crystal  case  functional  remark  result
gas-phase reaction Sb(NMe2)3 + HF → SbF(NMe2)2 + HNMe2  -  transition-state theory on r²SCAN-D4//PBE0-D3(BJ)  not checked against measurements; the reactants first form a complex; the barrier from the reactants' complex may be much higher; at the collision or kT/h limit  common logarithm of the pseudo-unimolecular rate constant in s⁻¹ at 200 °C with the co-reactant at 100 Pa 6.9; common logarithm of the pseudo-unimolecular rate constant in s⁻¹ at 300 °C with the co-reactant at 100 Pa 6.9
gas-phase reaction Al(tBu)3 + H2O → Al(tBu)2(OH) + isobutane  -  transition-state theory on ωB97M(2)//PBE0-D3(BJ)  not checked against measurements; the reactants first form a complex; the barrier from the reactants' complex may be much higher  common logarithm of the pseudo-unimolecular rate constant in s⁻¹ at 200 °C with the co-reactant at 100 Pa 3.3; common logarithm of the pseudo-unimolecular rate constant in s⁻¹ at 300 °C with the co-reactant at 100 Pa 3.1; common logarithm of the pseudo-unimolecular rate constant in s⁻¹ at 400 °C with the co-reactant at 100 Pa 3.0
gas-phase reaction SnI4 + H2O → SnI3(OH) + HI  -  transition-state theory on CCSD(T)//PBE0-D3(BJ)  not checked against measurements; the barrier from the reactants' complex may be much higher  common logarithm of the pseudo-unimolecular rate constant in s⁻¹ at 200 °C with the co-reactant at 100 Pa -6.9; common logarithm of the pseudo-unimolecular rate constant in s⁻¹ at 300 °C with the co-reactant at 100 Pa -5.0; common logarithm of the pseudo-unimolecular rate constant in s⁻¹ at 400 °C with the co-reactant at 100 Pa -3.7
gas-phase reaction Co(iPr-amd)2 + NH3 → Co(NH2)(iPr-amd) + HiPr-amd  iPr-amd: N,N'-diisopropylacetamidinato  transition-state theory on PBE0-D3(BJ)  not checked against measurements; the saddle lies below the separated products; the reactants first form a complex; the barrier from the reactants' complex may be much higher  common logarithm of the pseudo-unimolecular rate constant in s⁻¹ at 200 °C with the co-reactant at 100 Pa -0.8; common logarithm of the pseudo-unimolecular rate constant in s⁻¹ at 300 °C with the co-reactant at 100 Pa 1.1; common logarithm of the pseudo-unimolecular rate constant in s⁻¹ at 400 °C with the co-reactant at 100 Pa 2.5
the gas-phase reaction SiH3Me + HF → SiH3F + CH4  -  transition-state theory on PBE0-D3(BJ)  not checked against measurements; the barrier from the reactants' complex may be much higher  common logarithm of the pseudo-unimolecular rate constant in s⁻¹ at 200 °C with the co-reactant at 100 Pa -12.4; common logarithm of the pseudo-unimolecular rate constant in s⁻¹ at 300 °C with the co-reactant at 100 Pa -9.7; common logarithm of the pseudo-unimolecular rate constant in s⁻¹ at 400 °C with the co-reactant at 100 Pa -7.8
gas-phase reaction LaMe3 + NH3 → LaMe2(NH2) + CH4  -  transition-state theory on CCSD(T)//PBE0-D3(BJ)  not checked against measurements; the reactants first form a complex; the barrier from the reactants' complex may be much higher  common logarithm of the pseudo-unimolecular rate constant in s⁻¹ at 200 °C with the co-reactant at 100 Pa 6.8; common logarithm of the pseudo-unimolecular rate constant in s⁻¹ at 300 °C with the co-reactant at 100 Pa 6.1; common logarithm of the pseudo-unimolecular rate constant in s⁻¹ at 400 °C with the co-reactant at 100 Pa 5.6
gas-phase reaction TiCp(OMe)3 + HF → TiF(OMe)3 + CpH  -  transition-state theory on CCSD(T)//PBE0-D3(BJ)  not checked against measurements; the barrier from the reactants' complex may be much higher  common logarithm of the pseudo-unimolecular rate constant in s⁻¹ at 200 °C with the co-reactant at 100 Pa -4.3; common logarithm of the pseudo-unimolecular rate constant in s⁻¹ at 300 °C with the co-reactant at 100 Pa -3.1; common logarithm of the pseudo-unimolecular rate constant in s⁻¹ at 400 °C with the co-reactant at 100 Pa -2.2
gas-phase reaction ZrCl4 + H2O → ZrCl3(OH) + HCl  -  transition-state theory on r²SCAN-D4//PBE0-D3(BJ)  not checked against measurements; the saddle lies below the separated products; the barrier from the reactants' complex may be much higher  common logarithm of the pseudo-unimolecular rate constant in s⁻¹ at 200 °C with the co-reactant at 100 Pa 2.4; common logarithm of the pseudo-unimolecular rate constant in s⁻¹ at 300 °C with the co-reactant at 100 Pa 2.6; common logarithm of the pseudo-unimolecular rate constant in s⁻¹ at 400 °C with the co-reactant at 100 Pa 2.8
gas-phase reaction CoCl2 + SiH4 → CoHCl + SiH3Cl  -  transition-state theory on PBE0-D3(BJ)  not checked against measurements; the saddle lies below the separated products; oxidative addition wasn't searched  common logarithm of the pseudo-unimolecular rate constant in s⁻¹ at 200 °C with the co-reactant at 100 Pa -3.0; common logarithm of the pseudo-unimolecular rate constant in s⁻¹ at 300 °C with the co-reactant at 100 Pa -1.8; common logarithm of the pseudo-unimolecular rate constant in s⁻¹ at 400 °C with the co-reactant at 100 Pa -0.9
gas-phase reaction Ni(acac)2 + HF → NiF(acac) + Hacac  acac: acetylacetonato  transition-state theory on CCSD(T)//PBE0-D3(BJ)  not checked against measurements; the saddle lies below the separated products; a ground state's spin is unsure; the products need a change of spin; the barrier from the reactants' complex may be much higher  common logarithm of the pseudo-unimolecular rate constant in s⁻¹ at 200 °C with the co-reactant at 100 Pa -3.6; common logarithm of the pseudo-unimolecular rate constant in s⁻¹ at 300 °C with the co-reactant at 100 Pa -2.4; common logarithm of the pseudo-unimolecular rate constant in s⁻¹ at 400 °C with the co-reactant at 100 Pa -1.5
gas-phase reaction SiMe2Cl2 + H2O → SiMe2Cl(OH) + HCl  -  transition-state theory on ωB97M-V//PBE0-D3(BJ)  not checked against measurements; the barrier from the reactants' complex may be much higher  common logarithm of the pseudo-unimolecular rate constant in s⁻¹ at 200 °C with the co-reactant at 100 Pa -4.7; common logarithm of the pseudo-unimolecular rate constant in s⁻¹ at 300 °C with the co-reactant at 100 Pa -3.5; common logarithm of the pseudo-unimolecular rate constant in s⁻¹ at 400 °C with the co-reactant at 100 Pa -2.6
gas-phase reaction Ir(Me-amd)(chd) + H2 → IrH(chd) + HMe-amd  Me-amd: N,N'-dimethylacetamidinato, chd: 1,3-cyclohexadiene  transition-state theory on PBE0-D3(BJ)  not checked against measurements; the saddle lies below the separated products; oxidative addition wasn't searched  common logarithm of the pseudo-unimolecular rate constant in s⁻¹ at 200 °C with the co-reactant at 100 Pa -4.5; common logarithm of the pseudo-unimolecular rate constant in s⁻¹ at 300 °C with the co-reactant at 100 Pa -1.9; common logarithm of the pseudo-unimolecular rate constant in s⁻¹ at 400 °C with the co-reactant at 100 Pa 0.0
gas-phase reaction NiBr2 + SiH4 → NiHBr + SiH3Br  -  transition-state theory on r²SCAN-D4//PBE0-D3(BJ)  not checked against measurements; the saddle lies below the separated products; the program warned about an electronic state; oxidative addition wasn't searched  common logarithm of the pseudo-unimolecular rate constant in s⁻¹ at 200 °C with the co-reactant at 100 Pa -1.4; common logarithm of the pseudo-unimolecular rate constant in s⁻¹ at 300 °C with the co-reactant at 100 Pa -0.4; common logarithm of the pseudo-unimolecular rate constant in s⁻¹ at 400 °C with the co-reactant at 100 Pa 0.4
gas-phase reaction Al(tBu)3 + NH3 → Al(tBu)2(NH2) + isobutane  -  transition-state theory on PBE0-D3(BJ)  not checked against measurements; the barrier from the reactants' complex may be much higher  common logarithm of the pseudo-unimolecular rate constant in s⁻¹ at 200 °C with the co-reactant at 100 Pa 2.2; common logarithm of the pseudo-unimolecular rate constant in s⁻¹ at 300 °C with the co-reactant at 100 Pa 2.3; common logarithm of the pseudo-unimolecular rate constant in s⁻¹ at 400 °C with the co-reactant at 100 Pa 2.3
the gas-phase reaction SiH3(NMe2) + H2O → SiH3(OH) + HNMe2  -  transition-state theory on ωB97M-V//PBE0-D3(BJ)  not checked against measurements; the barrier from the reactants' complex may be much higher  common logarithm of the pseudo-unimolecular rate constant in s⁻¹ at 200 °C with the co-reactant at 100 Pa -5.2; common logarithm of the pseudo-unimolecular rate constant in s⁻¹ at 300 °C with the co-reactant at 100 Pa -3.9; common logarithm of the pseudo-unimolecular rate constant in s⁻¹ at 400 °C with the co-reactant at 100 Pa -3.0
gas-phase reaction AgCp + H2O → Ag(OH) + CpH  -  transition-state theory on CCSD(T)//PBE0-D3(BJ)  not checked against measurements; the saddle lies below the separated products; the barrier from the reactants' complex may be much higher  common logarithm of the pseudo-unimolecular rate constant in s⁻¹ at 200 °C with the co-reactant at 100 Pa -0.5; common logarithm of the pseudo-unimolecular rate constant in s⁻¹ at 300 °C with the co-reactant at 100 Pa 0.0; common logarithm of the pseudo-unimolecular rate constant in s⁻¹ at 400 °C with the co-reactant at 100 Pa 0.4
gas-phase reaction WBr5 + SiH4 → WHBr4 + SiH3Br  -  transition-state theory on ωB97M-V//PBE0-D3(BJ)  not checked against measurements; spin-orbit coupling is treated only roughly  common logarithm of the pseudo-unimolecular rate constant in s⁻¹ at 200 °C with the co-reactant at 100 Pa -3.5; common logarithm of the pseudo-unimolecular rate constant in s⁻¹ at 300 °C with the co-reactant at 100 Pa -2.4; common logarithm of the pseudo-unimolecular rate constant in s⁻¹ at 400 °C with the co-reactant at 100 Pa -1.7
gas-phase reaction Zr(MeCp)2Me(OMe) + H2O → Zr(MeCp)2(OH)(OMe) + CH4  -  transition-state theory on CCSD(T)//PBE0-D3(BJ)  not checked against measurements; the barrier from the reactants' complex may be much higher  common logarithm of the pseudo-unimolecular rate constant in s⁻¹ at 200 °C with the co-reactant at 100 Pa -3.9; common logarithm of the pseudo-unimolecular rate constant in s⁻¹ at 300 °C with the co-reactant at 100 Pa -2.9; common logarithm of the pseudo-unimolecular rate constant in s⁻¹ at 400 °C with the co-reactant at 100 Pa -2.1
gas-phase reaction Al(NEtMe)3 + H2O → Al(NEtMe)2(OH) + HNEtMe  -  transition-state theory on r²SCAN-D4//PBE0-D3(BJ)  not checked against measurements; the saddle lies below the separated products; the reactants first form a complex; the barrier from the reactants' complex may be much higher; at the collision or kT/h limit  common logarithm of the pseudo-unimolecular rate constant in s⁻¹ at 200 °C with the co-reactant at 100 Pa 7.0; common logarithm of the pseudo-unimolecular rate constant in s⁻¹ at 300 °C with the co-reactant at 100 Pa 6.9
gas-phase reaction Nb(OEt)5 + SiH4 → NbH(OEt)4 + SiH3(OEt)  -  transition-state theory on r²SCAN-D4//PBE0-D3(BJ)  not checked against measurements; the saddle lies below the separated products; a lower saddle may have been missed  common logarithm of the pseudo-unimolecular rate constant in s⁻¹ at 200 °C with the co-reactant at 100 Pa -1.5; common logarithm of the pseudo-unimolecular rate constant in s⁻¹ at 300 °C with the co-reactant at 100 Pa -0.9; common logarithm of the pseudo-unimolecular rate constant in s⁻¹ at 400 °C with the co-reactant at 100 Pa -0.5
the gas-phase reaction RhCp(C2H4)2 + NH3 → Rh(NH2)(C2H4)2 + CpH  -  transition-state theory on ωB97M-V//PBE0-D3(BJ)  not checked against measurements; the saddle lies below the separated products; the barrier from the reactants' complex may be much higher  common logarithm of the pseudo-unimolecular rate constant in s⁻¹ at 200 °C with the co-reactant at 100 Pa -16.7; common logarithm of the pseudo-unimolecular rate constant in s⁻¹ at 300 °C with the co-reactant at 100 Pa -13.4; common logarithm of the pseudo-unimolecular rate constant in s⁻¹ at 400 °C with the co-reactant at 100 Pa -11.1
gas-phase reaction Co(MeCp)(C2H4)2 + NH3 → Co(NH2)(C2H4)2 + MeCpH  -  transition-state theory on PBE0-D3(BJ)  not checked against measurements; the products need a change of spin; the barrier from the reactants' complex may be much higher  common logarithm of the pseudo-unimolecular rate constant in s⁻¹ at 200 °C with the co-reactant at 100 Pa -14.7; common logarithm of the pseudo-unimolecular rate constant in s⁻¹ at 300 °C with the co-reactant at 100 Pa -11.5; common logarithm of the pseudo-unimolecular rate constant in s⁻¹ at 400 °C with the co-reactant at 100 Pa -9.2
gas-phase reaction HfCp(NMe2)3 + H2O → Hf(NMe2)3(OH) + CpH  -  transition-state theory on PBE0-D3(BJ)  not checked against measurements; the barrier from the reactants' complex may be much higher  common logarithm of the pseudo-unimolecular rate constant in s⁻¹ at 200 °C with the co-reactant at 100 Pa -4.6; common logarithm of the pseudo-unimolecular rate constant in s⁻¹ at 300 °C with the co-reactant at 100 Pa -3.4; common logarithm of the pseudo-unimolecular rate constant in s⁻¹ at 400 °C with the co-reactant at 100 Pa -2.5
the gas-phase reaction Ir(MeCp)(CO)2 + H2 → IrH(CO)2 + MeCpH  -  transition-state theory on CCSD(T)//PBE0-D3(BJ)  not checked against measurements; the saddle lies below the separated products; oxidative addition wasn't searched  common logarithm of the pseudo-unimolecular rate constant in s⁻¹ at 200 °C with the co-reactant at 100 Pa -14.2; common logarithm of the pseudo-unimolecular rate constant in s⁻¹ at 300 °C with the co-reactant at 100 Pa -11.1; common logarithm of the pseudo-unimolecular rate constant in s⁻¹ at 400 °C with the co-reactant at 100 Pa -8.9
gas-phase reaction TeCl2 + H2O → TeCl(OH) + HCl  -  transition-state theory on ωB97M-V//PBE0-D3(BJ)  not checked against measurements; the barrier from the reactants' complex may be much higher  common logarithm of the pseudo-unimolecular rate constant in s⁻¹ at 200 °C with the co-reactant at 100 Pa -3.5; common logarithm of the pseudo-unimolecular rate constant in s⁻¹ at 300 °C with the co-reactant at 100 Pa -2.4; common logarithm of the pseudo-unimolecular rate constant in s⁻¹ at 400 °C with the co-reactant at 100 Pa -1.6
the gas-phase reaction FeCp2 + NH3 → FeCp(NH2) + CpH  -  transition-state theory on r²SCAN-D4//PBE0-D3(BJ)  not checked against measurements; the products need a change of spin; the barrier from the reactants' complex may be much higher  common logarithm of the pseudo-unimolecular rate constant in s⁻¹ at 200 °C with the co-reactant at 100 Pa -19.2; common logarithm of the pseudo-unimolecular rate constant in s⁻¹ at 300 °C with the co-reactant at 100 Pa -15.1; common logarithm of the pseudo-unimolecular rate constant in s⁻¹ at 400 °C with the co-reactant at 100 Pa -12.2
gas-phase reaction SbBr3 + NH3 → SbBr2(NH2) + HBr  -  transition-state theory on CCSD(T)//ωB97M-V  not checked against measurements; the saddle lies below the separated products; the barrier from the reactants' complex may be much higher  common logarithm of the pseudo-unimolecular rate constant in s⁻¹ at 200 °C with the co-reactant at 100 Pa -3.1; common logarithm of the pseudo-unimolecular rate constant in s⁻¹ at 300 °C with the co-reactant at 100 Pa -2.0; common logarithm of the pseudo-unimolecular rate constant in s⁻¹ at 400 °C with the co-reactant at 100 Pa -1.2
gas-phase reaction Mg(NEtMe)2 + NH3 → Mg(NH2)(NEtMe) + HNEtMe  -  transition-state theory on CCSD(T)//PBE0-D3(BJ)  not checked against measurements; the saddle lies below the separated products; the reactants first form a complex; the barrier from the reactants' complex may be much higher  common logarithm of the pseudo-unimolecular rate constant in s⁻¹ at 300 °C with the co-reactant at 100 Pa 6.9; common logarithm of the pseudo-unimolecular rate constant in s⁻¹ at 400 °C with the co-reactant at 100 Pa 6.3
gas-phase reaction Mo(OEt)6 + NH3 → Mo(NH2)(OEt)5 + EtOH  -  transition-state theory on ωB97M(2)//PBE0-D3(BJ)  not checked against measurements; the barrier from the reactants' complex may be much higher  common logarithm of the pseudo-unimolecular rate constant in s⁻¹ at 200 °C with the co-reactant at 100 Pa -9.4; common logarithm of the pseudo-unimolecular rate constant in s⁻¹ at 300 °C with the co-reactant at 100 Pa -7.4; common logarithm of the pseudo-unimolecular rate constant in s⁻¹ at 400 °C with the co-reactant at 100 Pa -6.1
gas-phase reaction Fe(hfac)3 + H2O → Fe(OH)(hfac)2 + Hhfac  hfac: hexafluoroacetylacetonato  transition-state theory on ωB97M(2)//PBE0-D3(BJ)  not checked against measurements; the saddle lies below the separated products; a ground state's spin is unsure; the barrier from the reactants' complex may be much higher  common logarithm of the pseudo-unimolecular rate constant in s⁻¹ at 200 °C with the co-reactant at 100 Pa -5.6; common logarithm of the pseudo-unimolecular rate constant in s⁻¹ at 300 °C with the co-reactant at 100 Pa -4.2; common logarithm of the pseudo-unimolecular rate constant in s⁻¹ at 400 °C with the co-reactant at 100 Pa -3.2
gas-phase reaction Te(iPr)2 + H2O → Te(iPr)(OH) + C3H8  -  transition-state theory on ωB97M-V//PBE0-D3(BJ)  not checked against measurements; the barrier from the reactants' complex may be much higher  common logarithm of the pseudo-unimolecular rate constant in s⁻¹ at 200 °C with the co-reactant at 100 Pa -24.5; common logarithm of the pseudo-unimolecular rate constant in s⁻¹ at 300 °C with the co-reactant at 100 Pa -19.8; common logarithm of the pseudo-unimolecular rate constant in s⁻¹ at 400 °C with the co-reactant at 100 Pa -16.4
gas-phase reaction PH3 + H2O → PH2(OH) + H2  -  transition-state theory on ωB97M(2)//PBE0-D3(BJ)  not checked against measurements; the barrier from the reactants' complex may be much higher  common logarithm of the pseudo-unimolecular rate constant in s⁻¹ at 200 °C with the co-reactant at 100 Pa -27.9; common logarithm of the pseudo-unimolecular rate constant in s⁻¹ at 300 °C with the co-reactant at 100 Pa -22.5; common logarithm of the pseudo-unimolecular rate constant in s⁻¹ at 400 °C with the co-reactant at 100 Pa -18.6